GGA-PBEsol gives BaSr2CaMg4Co4Ga8 in #139 a volume per atom of 20 Å3/atom. SevenNet-0 (machine-learned potential) predicts that Ti2W2Co2NiPt in #65 (biaxially strained by -0.5% in the (001) plane) has a volume per atom of 14 Å3/atom.